DFT results

r2SCAN+rVV10 shifted to the HSE06 gap gives monoclinic RbRuS2 in C2/c, monoclinic a direct absorption at 589 nm of 17 per μm.

r2SCAN+rVV10 shifted to the HSE06 gap predicts that tetragonal Cs2US4 in I4/mmm, tetragonal has a direct absorption at 589 nm of 19 per μm.

r2SCAN shifted to the HSE06 gap gives Rb2Ag(CO3)2 in C2/m a direct absorption at 589 nm of 43 per μm.

r2SCAN+rVV10 shifted to the HSE06 gap gives HgNp(SO4)2 in P-3m1 a direct absorption at 589 nm of 4.9 per μm.

r2SCAN shifted to the HSE06 gap gives monoclinic Pu2Cl2F3 in C2/m, monoclinic a direct absorption at 589 nm of 33 per μm.

r2SCAN+U shifted to the HSE06 gap predicts that monoclinic SrMoSiO5 in C2/c, monoclinic has a direct absorption at 589 nm of 11 per μm.

r2SCAN+U shifted to the HSE06 gap predicts that tetragonal BaSmFe2O5 in P4/mmm, tetragonal (remark: 4f levels left out) has a direct absorption at 589 nm of 28 per μm.

r2SCAN+rVV10 shifted to the HSE06 gap gives triclinic C15H15N5O2 in P-1, triclinic a direct absorption at 589 nm of 5.7 per μm.

r2SCAN shifted to the HSE06 gap predicts that monoclinic Ag2V2O7 in C2/m, monoclinic has a direct absorption at 589 nm of 46 per μm and an efficiency of an ideal solar cell 0.5 μm thick by direct absorption of 21.6 %.

r2SCAN shifted to the HSE06 gap predicts that monoclinic Cm4TiO4Se4 in C2/m, monoclinic has a direct absorption at 589 nm of 11 per μm.

r2SCAN shifted to the HSE06 gap predicts that Sr2RuO5 in Pnma has a direct absorption at 589 nm of 14 per μm.

r2SCAN shifted to the HSE06 gap gives Na4LiOsO6 in C2/m a direct absorption at 589 nm of 2.5 per μm.

r2SCAN shifted to the HSE06 gap gives monoclinic Rb3Sr2PtO6 in C2/m, monoclinic a direct absorption at 589 nm of 1.6 per μm.